A15 V3Au (Pm-3n): theory against experiment

### Lattice constant a
| source | value | notes |
|---|---|---|
| r2SCAN | 4.84 Å | calculated |
| PBEsol | 4.808 Å | calculated |
| PBE | 4.87 Å | calculated |
| expt. | 4.876 Å | A15 |
| expt. | 4.883 Å | A15 |
| expt. | 4.88 Å | A15 |

### Band gap
| source | value | notes |
|---|---|---|
| GW (G0W0@PBEsol) | 0.00 eV | calculated |
| LDA (VWN) | 0.00 eV | calculated |
| MS-B86bl | 0.00 eV | calculated |
| SG4 | 0.00 eV | calculated |
| OFR2 | 0.00 eV | calculated |
| LDA | 0.00 eV | calculated |
| HSE06 | 0.00 eV | calculated |
| r2SCAN | 0.00 eV | calculated |
| r2SCAN+rVV10 | 0.00 eV | calculated |
| PBEsol | 0.00 eV | calculated |
| PBE | 0.00 eV | calculated |
| HSE12 | 0.00 eV | calculated |
| AM05 | 0.00 eV | calculated |
| HSE03 | 0.00 eV | calculated |
| expt. | 0 eV | A15, a metal, no gap |